Relaxed structures from a DFT study of these cases:
- cleavage on the (0001) plane of SiC (P63mc); wurtzite structure
- the (0001) surface of SiC (P63mc); wurtzite structure, cut between atomic planes 1.90 Å apart, with Si outermost on one side and C on the other

They can include metastable forms, forms that only their symmetry keeps from distorting, and reference structures, such as a clean host or a free molecule. Many lattices were held, and may come from another functional. Learned potentials proposed many of the starting structures, and made any amorphous part.

A slab (8 C and 8 Si atoms), relaxed in r2SCAN with the first 4 atoms held:
16
Lattice="3.0743 0 0 1.5371 2.6624 0 0 0 30.8" pbc="T T F"
C 3.074 1.775 13.82
Si 1.537 0.887 14.447
C 1.537 0.887 16.344
Si 3.074 1.775 16.97
C 1.537 0.887 6.47
Si 3.074 1.775 6.822
C 3.074 1.775 8.826
Si 1.537 0.887 9.382
C 1.537 0.887 11.306
Si 3.074 1.775 11.912
C 3.074 1.775 18.879
Si 1.537 0.887 19.493
C 1.537 0.887 21.405
Si 3.074 1.775 22.021
C 3.074 1.775 23.952
Si 1.537 0.887 24.538

A slab (8 C and 8 Si atoms, net moment 1.9 μB), relaxed in r2SCAN with the first 4 atoms held:
16
Lattice="3.0743 0 0 1.5371 2.6624 0 0 0 30.8" pbc="T T F"
C 3.074 1.775 13.82
Si 1.537 0.887 14.447
C 1.537 0.887 16.344
Si 3.074 1.775 16.97
C 1.537 0.887 6.412
Si 3.074 1.775 6.841
C 3.074 1.775 8.79
Si 1.537 0.887 9.396
C 1.537 0.887 11.299
Si 3.074 1.775 11.922
C 3.074 1.775 18.868
Si 1.537 0.887 19.494
C 1.537 0.887 21.392
Si 3.074 1.775 22.019
C 3.074 1.775 23.927
Si 1.537 0.887 24.541

A slab (32 C and 32 Si atoms, net moment 7.8 μB), relaxed in r2SCAN with the first 16 atoms held:
64
Lattice="6.1485 0 0 3.0743 5.3248 0 0 0 30.8" pbc="T T F"
C 3.074 1.775 13.82
C 6.149 1.775 13.82
C 4.611 4.437 13.82
C 7.686 4.437 13.82
Si 1.537 0.887 14.447
Si 4.611 0.887 14.447
Si 3.074 3.55 14.447
Si 6.149 3.55 14.447
C 1.537 0.887 16.344
C 4.611 0.887 16.344
C 3.074 3.55 16.344
C 6.149 3.55 16.344
Si 3.074 1.775 16.97
Si 6.149 1.775 16.97
Si 4.611 4.437 16.97
Si 7.686 4.437 16.97
C 1.537 0.887 6.412
C 4.611 0.887 6.412
C 3.074 3.55 6.412
C 6.149 3.55 6.412
Si 3.074 1.775 6.841
Si 6.149 1.775 6.841
Si 4.611 4.437 6.841
Si 7.686 4.437 6.841
C 3.074 1.775 8.79
C 6.149 1.775 8.79
C 4.611 4.437 8.79
C 7.686 4.437 8.79
Si 1.537 0.887 9.396
Si 4.611 0.887 9.396
Si 3.074 3.55 9.396
Si 6.149 3.55 9.396
C 1.537 0.887 11.299
C 4.611 0.887 11.299
C 3.074 3.55 11.299
C 6.149 3.55 11.299
Si 3.074 1.775 11.922
Si 6.149 1.775 11.922
Si 4.611 4.437 11.922
Si 7.686 4.437 11.922
C 3.074 1.775 18.867
C 6.149 1.775 18.867
C 4.611 4.437 18.867
C 7.686 4.437 18.867
Si 1.537 0.887 19.494
Si 4.611 0.887 19.494
Si 3.074 3.55 19.494
Si 6.149 3.55 19.494
C 1.537 0.887 21.392
C 4.611 0.887 21.392
C 3.074 3.55 21.392
C 6.149 3.55 21.392
Si 3.074 1.775 22.019
Si 6.149 1.775 22.019
Si 4.611 4.437 22.019
Si 7.686 4.437 22.019
C 3.074 1.775 23.927
C 6.149 1.775 23.927
C 4.611 4.437 23.927
C 7.686 4.437 23.927
Si 1.537 0.887 24.541
Si 4.611 0.887 24.541
Si 3.074 3.55 24.541
Si 6.149 3.55 24.541

A slab (32 C and 32 Si atoms), relaxed in r2SCAN with the first 16 atoms held:
64
Lattice="6.1485 0 0 3.0743 5.3248 0 0 0 30.8" pbc="T T F"
C 3.074 1.775 13.82
C 6.148 1.775 13.82
C 4.611 4.437 13.82
C 7.685 4.437 13.82
Si 1.537 0.887 14.447
Si 4.611 0.887 14.447
Si 3.074 3.55 14.447
Si 6.148 3.55 14.447
C 1.537 0.887 16.344
C 4.611 0.887 16.344
C 3.074 3.55 16.344
C 6.148 3.55 16.344
Si 3.074 1.775 16.97
Si 6.148 1.775 16.97
Si 4.611 4.437 16.97
Si 7.685 4.437 16.97
C 4.611 5.29 6.137
C 7.685 5.29 6.137
Si 3.074 0.847 6.265
Si 6.148 0.847 6.265
C 3.074 2.527 7.105
C 6.148 2.527 7.105
Si 4.611 3.687 7.082
Si 7.685 3.687 7.082
C 3.074 1.845 8.659
C 6.148 1.845 8.659
C 4.611 4.354 8.86
C 7.685 4.354 8.86
Si 1.537 0.876 9.267
Si 4.611 0.876 9.267
Si 3.074 3.543 9.522
Si 6.148 3.543 9.522
C 1.537 0.894 11.226
C 4.611 0.894 11.226
C 3.074 3.544 11.364
C 6.148 3.544 11.364
Si 3.074 1.764 11.916
Si 6.148 1.763 11.916
Si 4.611 4.448 11.935
Si 7.685 4.448 11.935
C 3.074 1.775 18.87
C 6.148 1.777 18.862
C 4.613 4.436 18.862
C 7.683 4.436 18.862
Si 1.531 0.884 19.494
Si 4.616 0.884 19.494
Si 6.148 3.549 19.502
Si 3.074 3.556 19.494
C 1.528 0.882 21.382
C 4.62 0.882 21.382
C 6.148 3.549 21.416
C 3.074 3.56 21.382
Si 3.074 1.775 21.989
Si 6.148 1.754 22.039
Si 4.593 4.447 22.038
Si 7.703 4.447 22.038
C 3.074 1.776 23.812
C 6.148 1.756 23.989
C 4.596 4.446 23.986
C 7.7 4.446 23.986
Si 6.148 3.549 24.172
Si 1.615 0.931 24.656
Si 4.532 0.931 24.656
Si 3.074 3.462 24.655

A slab (32 C and 32 Si atoms, net moment 2 μB), relaxed in r2SCAN with the first 16 atoms held:
64
Lattice="6.1485 0 0 3.0743 5.3248 0 0 0 30.8" pbc="T T F"
C 3.074 1.775 13.82
C 6.148 1.775 13.82
C 4.611 4.437 13.82
C 7.685 4.437 13.82
Si 1.537 0.887 14.447
Si 4.611 0.887 14.447
Si 3.074 3.55 14.447
Si 6.148 3.55 14.447
C 1.537 0.887 16.344
C 4.611 0.887 16.344
C 3.074 3.55 16.344
C 6.148 3.55 16.344
Si 3.074 1.775 16.97
Si 6.148 1.775 16.97
Si 4.611 4.437 16.97
Si 7.685 4.437 16.97
C 4.611 5.286 6.136
C 7.685 5.286 6.136
Si 3.074 0.844 6.262
Si 6.148 0.844 6.262
C 3.074 2.524 7.106
C 6.148 2.524 7.106
Si 4.611 3.684 7.084
Si 7.685 3.684 7.084
C 3.074 1.844 8.661
C 6.148 1.844 8.661
C 4.611 4.354 8.862
C 7.685 4.354 8.862
Si 1.537 0.876 9.266
Si 4.611 0.876 9.266
Si 3.074 3.542 9.522
Si 6.148 3.542 9.522
C 1.537 0.894 11.227
C 4.611 0.894 11.227
C 3.074 3.544 11.366
C 6.148 3.544 11.366
Si 3.074 1.764 11.915
Si 6.148 1.764 11.915
Si 4.611 4.448 11.934
Si 7.685 4.448 11.934
C 3.074 1.774 18.865
C 6.148 1.774 18.866
C 4.608 4.438 18.864
C 7.688 4.438 18.864
Si 1.54 0.889 19.498
Si 4.608 0.889 19.498
Si 3.074 3.544 19.5
Si 6.148 3.553 19.483
C 1.542 0.889 21.394
C 4.606 0.889 21.394
C 3.074 3.536 21.401
C 6.148 3.556 21.37
Si 6.148 1.767 21.998
Si 4.599 4.443 22.004
Si 7.697 4.443 22.004
Si 3.074 1.762 22.09
C 6.148 1.765 23.891
C 4.599 4.429 23.922
C 7.698 4.429 23.922
C 3.074 1.738 24.006
Si 6.148 3.538 24.127
Si 3.074 3.527 24.596
Si 1.489 0.867 24.697
Si 4.659 0.867 24.697

A slab (32 C and 32 Si atoms), relaxed in r2SCAN with the first 20 atoms held:
64
Lattice="6.1485 0 0 3.0743 5.3248 0 0 0 32.7" pbc="T T F"
Si 3.074 1.775 13.82
Si 6.149 1.775 13.82
Si 4.611 4.437 13.82
Si 7.686 4.437 13.82
C 3.074 1.775 15.717
C 6.149 1.775 15.717
C 4.611 4.437 15.717
C 7.686 4.437 15.717
Si 1.537 0.887 16.344
Si 4.611 0.887 16.344
Si 3.074 3.55 16.344
Si 6.149 3.55 16.344
C 1.537 0.887 18.24
C 4.611 0.887 18.24
C 3.074 3.55 18.24
C 6.149 3.55 18.24
Si 3.074 1.775 18.867
Si 6.149 1.775 18.867
Si 4.611 4.437 18.867
Si 7.686 4.437 18.867
Si 0 0 7.244
C 1.447 0.835 8.152
C 4.702 0.835 8.152
C 6.148 3.55 8.224
C 3.074 3.654 8.152
Si 3.074 1.775 8.521
Si 6.148 1.886 8.844
Si 4.707 4.382 8.844
Si 7.59 4.382 8.844
C 3.074 1.775 10.557
C 6.149 1.77 10.724
C 4.607 4.44 10.724
C 7.69 4.44 10.724
Si 1.548 0.894 11.283
Si 4.601 0.894 11.283
Si 3.074 3.538 11.283
Si 6.149 3.55 11.327
C 1.545 0.892 13.193
C 4.604 0.892 13.193
C 3.074 3.541 13.193
C 6.149 3.55 13.216
C 3.073 1.775 20.767
C 6.15 1.776 20.767
C 4.611 4.437 20.771
C 7.686 4.436 20.767
Si 1.537 0.892 21.39
Si 4.611 0.887 21.387
Si 3.071 3.548 21.39
Si 6.152 3.548 21.39
C 1.537 0.893 23.301
C 4.611 0.887 23.258
C 3.069 3.547 23.301
C 6.154 3.547 23.301
Si 4.611 4.437 23.828
Si 3.114 1.752 23.962
Si 6.109 1.752 23.962
Si 7.686 4.483 23.962
C 3.069 1.778 25.821
C 6.153 1.778 25.821
C 4.611 4.437 25.811
C 7.686 4.432 25.821
Si 1.537 0.951 26.022
Si 3.019 3.518 26.022
Si 6.203 3.518 26.022
